When the (11-20) facet of IrRu3 (P-6m2) (slab thickness = 4.0 Å) is calculated with HSE06 hybrid DFT, the calculated band gap is 0.00 eV.

When the (110) surface of Ti3RhZn2 (P4mm) (6.6 Å film) is calculated with PBEsol+DMFT, the calculated band gap is 0.00 eV.